Simulation summary

Compound & Space group & Case & Functional & Remark & Result \\
\hline
low-density amorphous InGaZnO$_4$ (5.24 g/cm³) & - & O atom (bonded to 3 In at 2.07 to 2.12 Å), non-defective cell, melt-quench realization 1 & LAK on r2SCAN geometries & such values missed their lab check; a learned potential made the glass & NQCC C_Q for ¹⁷O 4.17 MHz \\
theta-Al2O3 & C2/m & vacancy of Al, charge -1, spin 1, on the Al site with 4 O at a mean 1.77 Å, about C2h symmetry, nucleus: O with 2 Al at 1.89 Å, with the most spin, mean of 2 alike & HSE & - & ¹⁷O A-tensor eigenvalue of smallest magnitude 41.6 MHz; principal component of A(¹⁷O) with the second-largest magnitude 42.2 MHz; ¹⁷O HFC principal value A$_{ii}$ (greatest in magnitude) -158 MHz; core-polarization contribution to the ¹⁷O isotropic hyperfine coupling constant 55.7 MHz \\
the reaction Ru(cyclo[CH2CHCHCHCHCH])(C6H6)* → Ru(C6H6)* + cyclo[CH2CHCHCHCHCH]* on Ru(10-11) & - & - & harmonic transition-state theory on rev-vdW-DF2 & this method missed its lab check on barriers & decadic logarithm of the forward rate coefficient in s⁻¹ at 200 °C 10.5; decadic logarithm of the forward rate coefficient in s⁻¹ at 300 °C 11.0; decadic logarithm of the forward rate coefficient in s⁻¹ at 400 °C 11.3; log10 of the reverse rate coefficient in s⁻¹ per surface site at 300 °C, for unit coverages of the reacting species 8.8 \\
amorphous SiO$_2$ with 4.1 OH per 100 Å² of surface & - & reaction [C4H11O2Si]* + Ru(tmm)(CO)3 → [C4H11O2Si]Ru(tmm)(CO)2* + CO (Ru(tmm)(CO)3 = tricarbonyl(trimethylenemethane)ruthenium) at a full inhibitor layer of butyltrihydroxysilane (bound by Si(nBu)(OH)3 + H* → SiC4H11O2* + H2O; 2.8 per nm²), 1.45 nm² surface unit cell & ωB97M-V//r2SCAN+rVV10 & not checked against measurements; one patch of a glass that a learned potential made; the separated products may be too high; the slab has a lower form & ΔE$_r$ for non-interacting reactants going to non-interacting products 0.59 eV \\
hexagonal C$_2$SiTi$_3$ & P6$_3$/mmc & $\mathrm{Ru_{C}}$ & r²SCAN & not checked against measurements & solution energy of Ru relative to bulk Ru and diamond 5.66 eV \\
AlHBr$_2$ on Al-terminated Al$_3$Ti(110) & - & - & r2SCAN+rVV10//rev-vdW-DF2 & the same calculation in rev-vdW-DF2 missed its lab check on binding energies & harmonic Gibbs free energy of adsorption at 10 Pa and 200 °C -0.95 eV; harmonic Gibbs free energy of adsorption at 10 Pa and 300 °C -0.69 eV; harmonic Gibbs free energy of adsorption at 10 Pa and 400 °C -0.43 eV \\
decomposition of adsorbed COH to adsorbed OH and adsorbed atomic carbon on N/Ti-terminated TiN(100) & - & - & rev-vdW-DF2 & not checked against measurements & energy change of the surface reaction, each species adsorbed on its own -0.65 eV \\
a shorted capacitor of wurtzite Al0.67Sc0.33N (0001) between Ti-ended TiN(111) electrodes & - & 8 cation planes thick, ordered alloy with zigzag chains of the rarer cation, rock-salt TiN strained to fit the film, abrupt single-domain model, with 2/3 N added for each outermost cation at its top interface, polarized toward the top interface & r2SCAN+rVV10 & not checked against measurements; the electrode is strained by up to 5.6% & normalized out-of-plane polarization P/P$_{bulk}$ in the middle of the film 105 % \\
vapor-phase ligand metathesis of Rh(CH$_2$CHCH$_2$)(CO)$_2$ with BH$_3$ giving RhH(CO)$_2$ and BH$_2$CH$_2$CHCH$_2$ & - & - & ωB97M-V//ωB97X-D3(BJ) & not checked against measurements & relative enthalpy ΔH of the singlet TS in step 1 of 2 at 298 K (separated reactants as zero) -13.9 kJ mol⁻¹ \\
a-SiC:H (42 at.% H, Si$_{40}$C$_{44}$H$_{60}$) & - & reaction Si-H + H2O → Si-OH + H2 of one molecule with one Si-H bond, at one 1.49 Å Si–H bond selected for a low product energy, attacked Si coordinated by 1 H and 3 C, leaving H by 1 Si & rev-vdW-DF2 on r2SCAN+rVV10 geometries & the same calculation in r2SCAN+rVV10 missed its lab check on reaction energies; the glass is a bond-switching model & reaction energy (relative to the gas-phase molecule and pristine glass, by-product in the gas phase, negative if exothermic) -0.97 eV \\
Y-terminated D019 Al3Y(10-10) with a flat, clean surface & - & cleavage plane chosen to leave the surface layer 0.24 Å above the adjacent (Al) layer, primitive (1×1) cell & r²SCAN & - & first-to-second-layer spacing relaxation, Δd$_{12}$ (contraction negative) -76.7 % \\
product complex of the gas-phase silylation Pt(acac)2 + SiH4 → Pt(SiH3)(acac) + Hacac & - & singlet; Hacac: acetylacetone (enol), acac: acetylacetonate & PBE0-D3(BJ)//ωB97X-D3(BJ) & not checked against measurements & 298 K enthalpy referenced to the isolated reactants -21.3 kJ mol⁻¹ \\